Crystal, System, Method, Remark, Result
Ti at the Σ5 (310)[001] symmetric tilt grain boundary in bcc Mo, "substituting for Mo, 6.37 solute atoms per nm²", r²SCAN + Landauer transport, this method missed its lab check on pure metals' clean boundaries; the solute hardly binds there; the solute's site lies off the boundary plane; may not be converged, ΔγGB (specific resistance change from the clean GB) 0.269 fΩ m²; specific resistance 0.937 fΩ m²; mean electron reflection probability 53.5 %; Landauer conductance per unit cross-sectional area 0.5709 ×10¹⁵ S/m²
interstitial O at the asymmetric 53° GB in hexagonal close-packed Ru with boundary planes (12 -10 -2 3)/(-4 -6 10 13), "site ranked 1 of 161 from the most stable by a learned potential, 0.77 solute atoms per nm²", LAK + Landauer transport, the same calculation in r2SCAN missed its lab check on pure metals' clean boundaries, ΔγGB (specific resistance change from the clean GB) 0.039 fΩ m²; specific resistance 0.834 fΩ m²; averaged electron reflection probability from the (12 -10 -2 3)-oriented grain 53.5 %; averaged electron reflection probability from the (-4 -6 10 13)-oriented grain 60.5 %; Landauer conductance per unit cross-sectional area 0.6831 ×10¹⁵ S/m²
P at the Σ3 (111)[1-10] symmetric tilt grain boundary (coherent twin) in fcc Cu, "substituting for Cu, 6.02 solute atoms per nm²", LAK + Landauer transport, the same calculation in r2SCAN missed its lab check on pure metals' clean boundaries; the solute hardly binds there; the solute's site lies off the boundary plane; may not be converged, ΔγGB (specific resistance change from the clean GB) 0.32 fΩ m²; specific resistance 0.346 fΩ m²; mean electron reflection probability 27.8 %; Landauer conductance per unit cross-sectional area 0.8047 ×10¹⁵ S/m²